First-principles data

Task: estimate the LDA result for a neutral iodine-site vacancy (V_I) (site 1 of 3) in triclinic CuI3 (space group P-1, triclinic) (32-atom cell, Cu-rich) (remark: doubtful: it includes the strain energy of another functional's geometry).
Answer: formation energy 0.74 eV

Task: estimate the r2SCAN result for neutral chromium on the aluminum site (Cr_Al) in tetragonal ZrCr2Al4 (space group I4/mmm, tetragonal) (28-atom cell, from the pure elements).
Answer: formation energy 1.06 eV

Q: What does AM05 give for a neutral Se vacancy in Ga2SSe2 (space group I41md) (30-atom cell, from the pure elements) (remark: doubtful: it includes the strain energy of another functional's geometry)?
A: The formation energy is 1.98 eV.

Q: What does PBEsol give for a neutral Co-on-Mo antisite (next to 2 Co, 8 Mo and 2 Pt) in Mo6CoPt (space group P4/mmm) (32-atom cell, from the pure elements)?
A: The formation energy is -0.21 eV.

Task: estimate the rVV10 result for a neutral tantalum-site vacancy (V_Ta) (site 1 of 2) in trigonal Ta2MoSe4Te2 (space group P3m1, trigonal) (36-atom cell, from the pure elements) (remark: doubtful: the cells may differ in a second way, such as a distortion that only some of them made, so their differences needn't come from the stated change).
Answer: formation energy 3.36 eV

Task: estimate the TM result for a neutral Ti-on-Co antisite in Ti5Co3 (space group P63/mcm) (32-atom cell, Co-rich) (remark: doubtful: it includes the strain energy of another functional's geometry).
Answer: formation energy 2.05 eV

Task: estimate the HSE06 result for a neutral native barium interstitial (Ba_i) in orthorhombic Ba2Pt3Ga (space group Pmm2, orthorhombic) (24-atom cell, from the pure elements) (remark: doubtful: it includes the strain energy of another functional's geometry).
Answer: formation energy 1.81 eV

Task: estimate the r2SCAN+D3(BJ) result for a neutral nitrogen-site vacancy (V_N) (site 2 of 6) in orthorhombic YSc4AlN6 (space group Pmm2, orthorhombic) (48-atom cell, from the pure elements).
Answer: formation energy 3.16 eV

Q: What does HSE06 give for a neutral titanium-site vacancy (V_Ti) in tetragonal Ti2Ru3IrAl2 (space group P4/mmm, tetragonal) (32-atom cell, from the pure elements) (remark: doubtful: it includes the strain energy of another functional's geometry)?
A: The formation energy is 6.23 eV.

Q: What does PBEsol give for a neutral Ta-on-Ti antisite in Ta3Ti2C5 (space group R-3m) (40-atom cell, from the pure elements)?
A: The formation energy is 0.30 eV.

Task: estimate the rVV10 result for a neutral Li interstitial in As2SSe2 (space group P-1) (50-atom cell, from the pure elements).
Answer: formation energy -1.39 eV

Q: What does MACE-MPA-0 (machine-learned potential) give for a neutral Hg-on-Zn antisite (site 1 of 7) in HgZn7S8 (space group Cm) (32-atom cell, from the pure elements)?
A: The formation energy is 1.49 eV.

Q: What does r2SCAN give for a neutral chromium-site vacancy (V_Cr) in tetragonal YMnCrSi2 (space group I-4m2, tetragonal) (25-atom cell, from the pure elements)?
A: The formation energy is 1.57 eV.

Task: estimate the HSE06 result for a neutral carbon interstitial (C_i) in monoclinic La4IrPdTe2 (space group P2/m, monoclinic) (32-atom cell, from the pure elements) (remark: doubtful: it includes the strain energy of another functional's geometry).
Answer: formation energy 1.61 eV

Q: What does HSE06 give for a neutral nitrogen interstitial (N_i) in cubic Ca2PtAu (space group Fm-3m, cubic) (32-atom cell, from the pure elements) (remark: doubtful: it includes the strain energy of another functional's geometry)?
A: The formation energy is 0.28 eV.

Q: What does HSE06 give for neutral platinum on the magnesium site (Pt_Mg) in tetragonal MgPt2 (space group I4_1/amd, tetragonal) (24-atom cell, Mg-rich) (remark: doubtful: it includes the strain energy of another functional's geometry)?
A: The formation energy is 2.86 eV.